Calculated properties

When the Mo(CO)6 adsorption complex on clean Rh(111) (1.01 intact molecules per nm²) is calculated with rev-vdW-DF2 (remark: the same calculation in r2SCAN+rVV10 missed its lab check; at best metastable, as a reacted form is lower in r2SCAN+rVV10), the adsorption energy (negative if bound) is -0.38 eV. When a Cl atom (in Cl4Ta; bonded to Ta) of the adsorbed product of the step TaCl5 → TaCl4* + Cl* on bare Ru(0001) slab (θ = 0.99 nm⁻²) is calculated with RPBE ΔSCF on r2SCAN+rVV10 geometries (remark: its lab check passed, but had no case like this; the product may have lower forms), the Cl 2p3/2 XPS peak position on a Fermi-referenced binding-energy scale calibrated with one measured line is 198.52 eV.